Simulation summary

With harmonic transition-state theory on rev-vdW-DF2, we obtain for CH3CH(CH3)OH(ads) → CH3C(CH3)OH(ads) + H(ads) on Ru(0001) at a CH2CHCHCH2 precoverage of 2.0 nm⁻² (1.02 nm² cell) (remark: this method missed its lab check on clean surfaces' barriers; any barrier to entering the layer is left out; may be too fast, as any rise to the separated fragments isn't counted) a log10 of the unblocked reaction probability per gas-surface encounter at 300 °C (no blocking by the layer) of -5.5.